Simulation summary

NbF<sub>5</sub>/Cu(111), clean surface, coverage 1.14 per nm², intact; vdW-DF2 (remark: the same calculation in r2SCAN+rVV10 missed its lab check; counts from the monomer, though the vapour can be largely dimers); E<sub>slab</sub>+ads − E<sub>slab</sub> − E<sub>ads</sub>,free -0.29 eV
reaction Ru(cymene)(chd)* → Ru(cyclo[C(CH(CH3)2)CHCHC(CH2)CHCH])(chd)* + H* on Ru(0001) precovered with 5.0 H per nm², 1.59 nm² cell, chd: 1,3-cyclohexadiene, cymene: p-cymene; r2SCAN+rVV10//rev-vdW-DF2 (remark: the same calculation in rev-vdW-DF2 missed its lab check on clean surfaces' barriers; the search may have missed a lower arrangement of the layer; any barrier to entering the layer is left out); transition-state energy referenced to the vapor-phase reactant -1.85 eV
HNMe2 adsorbed on fluorinated monoclinic ZrO2(-111), with 18.0 F per nm², coverage 0.75 per nm², intact; ωB97M-V//r2SCAN+rVV10 (remark: not checked against measurements; the surface is metastable, as it has a lower form; a bond of the surface opens); E<sub>slab</sub>+ads − E<sub>slab</sub> − E<sub>ads</sub>,free -1.44 eV
amorphous HfO<sub>2</sub> with 6.7 OH/nm², reaction O-H* + Hf(NMe2)4 → O-Hf(NMe2)3* + HNMe2 (Hf(NMe2)4 = tetrakis(dimethylamido)hafnium) at a full inhibitor layer of ethanethiol (bound by EtSH + OH* → C2H5S* + H2O; 3.3 per nm²), less one molecule per cell,, 1.19 nm² cell, gas at 10 Pa; transition-state theory on rev-vdW-DF2//r2SCAN+rVV10 (remark: not checked against measurements; an unconfirmed saddle; one patch of a glass that a learned potential made; with estimated vibrations); log10[k(250 °C)/s⁻¹] for the adsorbed precursor state reacting 10.7; log10 k<sub>r</sub> (reverse reaction, k<sub>r</sub> in s⁻¹) at 250 °C 12.4; log10 of the reaction probability per impingement at T = 250 °C -0.1
the gas-phase dissociative electron attachment e⁻ + BMe2(O2CH) → BMe(O2CH)⁻ + CH3; r2SCAN-D4//ωB97X-D3(BJ) (remark: not checked against measurements); 0 K thermochemical threshold energy 2.67 eV
elementary step Mo(CO)<sub>2</sub>* + * → Mo(CO)* + CO* on Mo(321); optB88-vdW//rev-vdW-DF2 (remark: this method puts whole depositions too far uphill); ΔE<sub>r</sub> (each adsorbed species calculated separately) 0.29 eV
gas-phase reaction Ir(iPr-amd)(C2H4)2 + NH3 → Ir(NH2)(C2H4)2 + HiPr-amd, iPr-amd: N,N'-diisopropylacetamidinato; transition-state theory on PBE0-D3(BJ) (remark: not checked against measurements; the saddle lies below the separated products; the barrier from the reactants' complex may be much higher); base-10 logarithm of the per-molecule reaction rate in s⁻¹ at 200 °C and p(co-reactant) = 100 Pa -4.5; base-10 logarithm of the per-molecule reaction rate in s⁻¹ at 300 °C and p(co-reactant) = 100 Pa -2.0; base-10 logarithm of the per-molecule reaction rate in s⁻¹ at 400 °C and p(co-reactant) = 100 Pa -0.2
otherwise H-terminated GaN(0001) under +3.0% in-plane strain, reaction CH3* + H* → CH4(g) (recombinative desorption) at two neighbouring top atoms (Ga-CH3 and Ga-H), H on three top atoms in four, 1.11 nm² cell; transition-state theory on HSE06-D3(BJ)//r2SCAN+rVV10 (remark: r2SCAN+rVV10 missed its lab check on barriers); log10 of the rate constant in s⁻¹ at 700 °C -0.4; log10 of the rate constant in s⁻¹ at 900 °C 1.9; log10 of the rate constant in s⁻¹ at 1100 °C 3.5